Simulation summary

| Formula | System | Theory | Remark | Result |
|---|---|---|---|---|
| amorphous Ga-Zn oxide (Ga:Zn = 2:1) | O atom (bonded to 3 Ga at 1.87 to 1.94 Å), defect-free, quenched sample 7 | HSE06 on r2SCAN geometries | such values missed their lab check; a learned potential made the glass | ¹⁷O NMR quadrupolar coupling parameter C_Q 5.99 MHz |
| amorphous oxide of In and Zn in the atomic ratio 2:1 | O atom (bonded to 3 In; 2.92 Å from the defect) at interstitial H (charge -1; as a hydroxyl; nearest metals Zn at 2.4 Å, In at 2.5 Å, Zn at 2.6 Å, In at 2.8 Å and In at 3.1 Å) | LAK on r2SCAN geometries | such values missed their lab check; a learned potential made the glass; metals trap two of the electrons, and in HSE06 such forms are almost never as stable as charge +1; includes a lasting rearrangement of the glass; the sign means little, as η is near 1 | ¹⁷O NMR quadrupolar coupling parameter C_Q 3.29 MHz |
| amorphous oxide of In and Ga in the atomic ratio 1:5 | O atom (bonded to 3 Ga; 3.09 Å from the defect) at an O vacancy (charge 0; the missing O was bonded to 4 Ga; nearest metals Ga at 1.9 Å, Ga at 1.9 Å, Ga at 2.4 Å, Ga at 2.8 Å and Ga at 3.1 Å) | HSE06 on r2SCAN geometries | such values missed their lab check; a learned potential made the glass; includes a lasting rearrangement of the glass | ¹⁷O NMR quadrupolar coupling parameter C_Q 5.63 MHz |
| amorphous In-Ga-Zn oxide (In:Ga:Zn = 2:1:3) | O atom (bonded to 2 In and 1 Zn; 3.67 Å from the defect) at interstitial H (charge -1; as H on metal; nearest metals Zn at 1.7 Å, In at 1.9 Å, Zn at 2.9 Å, Zn at 3.4 Å and Ga at 3.5 Å) | HSE06 on r2SCAN geometries | such values missed their lab check; a learned potential made the glass; usually not the lowest form at this charge; includes a lasting rearrangement of the glass | ¹⁷O NMR quadrupolar coupling parameter C_Q -5.25 MHz |
| amorphous oxide of In and Ga in the atomic ratio 1:1 | O atom (bonded to 1 In and 2 Ga; 2.72 Å from the defect) at an O vacancy holding two H (charge 0; as two H on metals; the missing O was bonded to 2 In and 1 Ga; nearest metals Ga at 1.7 Å, In at 2.2 Å, In at 2.2 Å, In at 3.6 Å and Ga at 3.7 Å) | HSE06 on r2SCAN geometries | such values missed their lab check; a learned potential made the glass | ¹⁷O NMR quadrupolar coupling parameter C_Q 5.00 MHz |
| amorphous In-Ga-Zn oxide (In:Ga:Zn = 2:3:1) | O atom (bonded to 3 In and 1 Ga; 2.71 Å from the defect) at interstitial H (charge -1; as H on metal; nearest metals Ga at 1.6 Å, In at 2.0 Å, Zn at 3.0 Å, Ga at 3.1 Å and In at 3.5 Å) | r2SCAN meta-GGA | such values missed their lab check; a learned potential made the glass; usually not the lowest form at this charge; includes a lasting rearrangement of the glass | ¹⁷O NMR quadrupolar coupling parameter C_Q -2.63 MHz; quadrupolar asymmetry parameter ηQ 0.81 |
| amorphous oxide of In and Zn in the atomic ratio 1:5 | O atom (bonded to 4 Zn at 1.93 to 2.04 Å), quenched structure 4, no defects | r2SCAN meta-GGA | such values missed their lab check; a learned potential made the glass | ¹⁷O NMR quadrupolar coupling parameter C_Q -2.31 MHz; quadrupolar asymmetry parameter ηQ 0.56 |
| a-InGaZnO (In:Ga:Zn = 3:1:1) | O atom (bonded to 3 In; 3.65 Å from the defect) at an O vacancy (charge +2; the missing O was bonded to 2 In, 1 Ga and 1 Zn; nearest metals Zn at 2.3 Å, In at 2.5 Å, In at 2.7 Å, Ga at 2.9 Å and In at 3.1 Å) | HSE06 on r2SCAN geometries | such values missed their lab check; a learned potential made the glass | ¹⁷O NMR quadrupolar coupling parameter C_Q 4.90 MHz |
| a-InGaZnO (In:Ga:Zn = 1:2:1) | O atom (bonded to 1 In, 2 Ga and 1 Zn; 3.56 Å from the defect) at interstitial H (charge +1; as a hydroxyl; nearest metals Ga at 2.3 Å, In at 2.6 Å, Ga at 2.8 Å, Ga at 2.8 Å and Ga at 2.9 Å) | r2SCAN meta-GGA | such values missed their lab check; a learned potential made the glass | ¹⁷O NMR quadrupolar coupling parameter C_Q 3.16 MHz; quadrupolar asymmetry parameter ηQ 0.74 |
| a-InGaZnO (In:Ga:Zn = 5:1:3) | O atom (bonded to 3 In and 1 Zn; 1.86 Å from the defect) at an O vacancy (charge +2; the missing O was bonded to 2 In and 2 Zn; nearest metals In at 2.1 Å, Zn at 2.4 Å, In at 2.6 Å, Zn at 2.8 Å and Zn at 2.8 Å) | LAK on r2SCAN geometries | such values missed their lab check; a learned potential made the glass; includes a lasting rearrangement of the glass | ¹⁷O NMR quadrupolar coupling parameter C_Q 2.58 MHz |
| amorphous oxide of Ga and Zn in the atomic ratio 1:2 | O atom (bonded to 2 Ga and 2 Zn; 2.57 Å from the defect) at an O vacancy holding one H (charge -1; as H on metal; the missing O was bonded to 1 Ga and 2 Zn; nearest metals Zn at 1.5 Å, Ga at 1.6 Å, Zn at 1.9 Å, Ga at 3.2 Å and Zn at 3.2 Å) | HSE06 on r2SCAN geometries | such values missed their lab check; a learned potential made the glass; metals trap two of the electrons, and in HSE06 such forms are almost never as stable as charge +1 | ¹⁷O NMR quadrupolar coupling parameter C_Q 2.90 MHz |
| a-InGaZnO (In:Ga:Zn = 1:3:6) | O atom (bonded to 1 In, 1 Ga and 1 Zn; 3.37 Å from the defect) at an O vacancy (charge 0; the missing O was bonded to 1 Ga and 3 Zn; nearest metals Ga at 1.4 Å, Zn at 1.7 Å, Zn at 1.8 Å, Zn at 2.5 Å and Zn at 3.5 Å) | HSE06 on r2SCAN geometries | such values missed their lab check; a learned potential made the glass | ¹⁷O NMR quadrupolar coupling parameter C_Q 5.05 MHz |
| amorphous InGaZnO4 cooled from the melt at 3 K/ps | O atom (bonded to 2 In, 1 Ga and 1 Zn; 3.03 Å from the defect) at interstitial H (charge +1; as a hydroxyl; nearest metals Zn at 2.3 Å, Zn at 2.4 Å, Zn at 2.5 Å, Ga at 2.6 Å and In at 2.9 Å) | r2SCAN meta-GGA | such values missed their lab check; a learned potential made the glass; includes a lasting rearrangement of the glass | ¹⁷O NMR quadrupolar coupling parameter C_Q 3.20 MHz; quadrupolar asymmetry parameter ηQ 0.20 |
| a-InGaZnO (In:Ga:Zn = 3:2:1) | O atom (bonded to 3 In and 1 Zn; 3.44 Å from the defect) at an O vacancy with one H 2.8 Å away (charge -1; as H on metal; the missing O was bonded to 4 In; the metals nearest to the vacant site are In at 1.7 Å, In at 2.0 Å, In at 2.2 Å, In at 2.4 Å and Ga at 3.4 Å) | r2SCAN meta-GGA | such values missed their lab check; a learned potential made the glass; it may ionize in a larger cell; metals trap two of the electrons, and in HSE06 such forms are almost never as stable as charge +1 | ¹⁷O NMR quadrupolar coupling parameter C_Q 2.38 MHz; quadrupolar asymmetry parameter ηQ 0.34 |
| amorphous In-Zn oxide (In:Zn = 1:2) | O atom (neighbours Zn at 1.95 Å (which has 4 O), In at 2.06 Å (5 O), In at 2.13 Å (4 O); 2.65 Å from the defect) at an O vacancy holding two H (charge 0; as two H on metals; the missing O was bonded to 2 In and 2 Zn; nearest metals Zn at 1.9 Å, In at 2.4 Å, Zn at 2.6 Å, In at 2.8 Å and Zn at 3.0 Å) | HSE06 on r2SCAN geometries | such values missed their lab check; a learned potential made the glass; the sign means little, as η is near 1 | ¹⁷O NMR quadrupolar coupling parameter C_Q 3.76 MHz; quadrupolar asymmetry parameter ηQ 0.93 |
| amorphous In-Ga-Zn oxide (In:Ga:Zn = 4:1:1) | O atom (bonded to 2 In, 1 Ga and 1 Zn; 3.95 Å from the defect) at interstitial H (charge +1; as a hydroxyl; nearest metals In at 2.6 Å, In at 2.7 Å, In at 2.7 Å, In at 3.0 Å and In at 3.1 Å) | r2SCAN meta-GGA | such values missed their lab check; a learned potential made the glass | ¹⁷O NMR quadrupolar coupling parameter C_Q 3.94 MHz; quadrupolar asymmetry parameter ηQ 0.53 |
| amorphous oxide of In and Zn in the atomic ratio 1:3 | O atom (bonded to 1 In and 3 Zn; 3.09 Å from the defect) at an O vacancy with one H 4.1 Å away (charge -1; as H on metal; the missing O was bonded to 1 In and 3 Zn; the metals nearest to the vacant site are In at 1.4 Å, Zn at 1.8 Å, Zn at 2.1 Å, Zn at 2.7 Å and Zn at 3.3 Å) | r2SCAN meta-GGA | such values missed their lab check; a learned potential made the glass; it may ionize in a larger cell; metals trap two of the electrons, and in HSE06 such forms are almost never as stable as charge +1 | ¹⁷O NMR quadrupolar coupling parameter C_Q -2.64 MHz; quadrupolar asymmetry parameter ηQ 0.28 |
| amorphous Ga-Zn oxide (Ga:Zn = 5:1) | O atom (bonded to 3 Ga; 1.81 Å from the defect) at an O vacancy (charge +2; the missing O was bonded to 3 Ga; nearest metals Ga at 2.2 Å, Ga at 2.4 Å, Ga at 2.5 Å, Ga at 2.5 Å and Ga at 2.8 Å) | LAK on r2SCAN geometries | such values missed their lab check; a learned potential made the glass; includes a lasting rearrangement of the glass | ¹⁷O NMR quadrupolar coupling parameter C_Q 2.94 MHz |
| amorphous In-Ga oxide (In:Ga = 2:1) | O atom (neighbours In at 2.05 Å (which has 6 O), In at 2.12 Å (6 O), In at 2.17 Å (6 O), In at 2.65 Å (5 O); 2.75 Å from the defect) at an O vacancy (charge 0; the missing O was bonded to 2 In and 1 Ga; nearest metals In at 1.6 Å, Ga at 1.7 Å, In at 2.6 Å, In at 3.3 Å and In at 3.6 Å) | HSE06 on r2SCAN geometries | such values missed their lab check; a learned potential made the glass | ¹⁷O NMR quadrupolar coupling parameter C_Q -4.18 MHz; quadrupolar asymmetry parameter ηQ 0.68 |
| amorphous In-Ga-Zn oxide (In:Ga:Zn = 10:1:1) | O atom (bonded to 3 In and 1 Zn; 2.67 Å from the defect) at an O vacancy (charge 0; the missing O was bonded to 2 In, 1 Ga and 1 Zn; nearest metals In at 1.4 Å, Ga at 1.7 Å, In at 2.5 Å, Zn at 2.6 Å and In at 3.5 Å) | r2SCAN meta-GGA | such values missed their lab check; a learned potential made the glass | ¹⁷O NMR quadrupolar coupling parameter C_Q -2.33 MHz; quadrupolar asymmetry parameter ηQ 0.75 |
| amorphous In-Ga-Zn oxide (In:Ga:Zn = 2:1:2) | O atom (bonded to 1 Ga and 3 Zn at 1.90 to 2.05 Å), defect-free, quenched sample 5 | r2SCAN meta-GGA | such values missed their lab check; a learned potential made the glass | ¹⁷O NMR quadrupolar coupling parameter C_Q 3.04 MHz; quadrupolar asymmetry parameter ηQ 0.82 |
| amorphous oxide of Ga and Zn in the atomic ratio 1:5 | O atom (bonded to 4 Zn; 2.88 Å from the defect) at an O vacancy holding two H (charge 0; as two H on metals; the missing O was bonded to 1 Ga and 3 Zn; nearest metals Ga at 1.8 Å, Zn at 2.0 Å, Zn at 2.7 Å, Zn at 2.8 Å and Zn at 3.1 Å) | r2SCAN meta-GGA | such values missed their lab check; a learned potential made the glass | ¹⁷O NMR quadrupolar coupling parameter C_Q -2.94 MHz; quadrupolar asymmetry parameter ηQ 0.88 |
| amorphous In2O3 | O atom (bonded to 4 In; 3.71 Å from the defect) at an O vacancy (charge +2; the missing O was bonded to 3 In; nearest metals In at 2.1 Å, In at 2.2 Å, In at 2.5 Å, In at 3.4 Å and In at 3.8 Å) | r2SCAN meta-GGA | such values missed their lab check; a learned potential made the glass | ¹⁷O NMR quadrupolar coupling parameter C_Q 1.68 MHz; quadrupolar asymmetry parameter ηQ 0.88 |
| amorphous oxide of In and Ga in the atomic ratio 1:2 | O atom (bonded to 1 In and 2 Ga at 1.87 to 2.23 Å), quenched structure 7, no defects | r2SCAN meta-GGA | such values missed their lab check; a learned potential made the glass | ¹⁷O NMR quadrupolar coupling parameter C_Q 5.45 MHz; quadrupolar asymmetry parameter ηQ 0.60 |
| a-InGaZnO (In:Ga:Zn = 5:1:6) | O atom (bonded to 2 In and 2 Zn at 2.04 to 2.24 Å), quenched structure 5, no defects | HSE06 on r2SCAN geometries | such values missed their lab check; a learned potential made the glass | ¹⁷O NMR quadrupolar coupling parameter C_Q -2.62 MHz |
| a-InGaZnO (In:Ga:Zn = 1:4:1) | O atom (bonded to 1 In, 1 Ga and 1 Zn; 3.15 Å from the defect) at interstitial H (charge -1; as H on metal; nearest metals Ga at 1.6 Å, Zn at 2.7 Å, Ga at 3.1 Å, Ga at 3.2 Å and Zn at 3.3 Å) | LAK on r2SCAN geometries | such values missed their lab check; a learned potential made the glass; usually not the lowest form at this charge | ¹⁷O NMR quadrupolar coupling parameter C_Q 4.36 MHz |
| a-InGaZnO (In:Ga:Zn = 1:3:2) | O atom (bonded to 1 In, 2 Ga and 1 Zn; to 2 Ga and 1 Zn without the defect; 3.31 Å from the defect) at an O vacancy (charge 0; the missing O was bonded to 2 Ga and 1 Zn; nearest metals Ga at 1.7 Å, Ga at 1.7 Å, Zn at 2.8 Å, Ga at 3.2 Å and Ga at 3.3 Å) | LAK on r2SCAN geometries | such values missed their lab check; a learned potential made the glass | ¹⁷O NMR quadrupolar coupling parameter C_Q -3.05 MHz |
| amorphous oxide of In and Zn in the atomic ratio 5:1 | O atom (bonded to 4 In; 2.79 Å from the defect) at an O vacancy holding two H (charge 0; as two H on metals; the missing O was bonded to 2 In and 1 Zn; nearest metals Zn at 1.9 Å, In at 2.2 Å, In at 2.4 Å, Zn at 3.2 Å and In at 3.4 Å) | LAK on r2SCAN geometries | such values missed their lab check; a learned potential made the glass; the structure isn't a minimum in HSE06 | ¹⁷O NMR quadrupolar coupling parameter C_Q 1.98 MHz |
| amorphous In-Zn oxide (In:Zn = 1:1) | O atom (bonded to 4 In at 2.09 to 2.32 Å), defect-free, quenched sample 5 | r2SCAN meta-GGA | such values missed their lab check; a learned potential made the glass | ¹⁷O NMR quadrupolar coupling parameter C_Q 2.63 MHz; quadrupolar asymmetry parameter ηQ 0.79 |
| amorphous Ga2O3 | O atom (bonded to 3 Ga; 2.93 Å from the defect) at interstitial H (charge -1; as a hydroxyl; nearest metals Ga at 2.4 Å, Ga at 2.5 Å, Ga at 2.8 Å, Ga at 3.0 Å and Ga at 3.0 Å) | HSE06 on r2SCAN geometries | such values missed their lab check; a learned potential made the glass; metals trap two of the electrons; includes a lasting rearrangement of the glass | ¹⁷O NMR quadrupolar coupling parameter C_Q 5.37 MHz |
| amorphous oxide of In and Ga in the atomic ratio 3:1 | O atom (bonded to 3 In and 1 Ga; 3.56 Å from the defect) at an O vacancy (charge 0; the missing O was bonded to 3 In and 1 Ga; nearest metals Ga at 1.6 Å, In at 2.0 Å, In at 2.3 Å, In at 2.7 Å and Ga at 3.4 Å) | LAK on r2SCAN geometries | such values missed their lab check; a learned potential made the glass; it may ionize in a larger cell | ¹⁷O NMR quadrupolar coupling parameter C_Q 2.43 MHz |
| amorphous oxide of Ga and Zn in the atomic ratio 1:1 | O atom (bonded to 3 Ga; 3.65 Å from the defect) at interstitial H (charge +1; as a hydroxyl; nearest metals Zn at 2.3 Å, Ga at 2.3 Å, Zn at 2.4 Å, Ga at 2.6 Å and Ga at 2.6 Å) | HSE06 on r2SCAN geometries | such values missed their lab check; a learned potential made the glass | ¹⁷O NMR quadrupolar coupling parameter C_Q 6.28 MHz |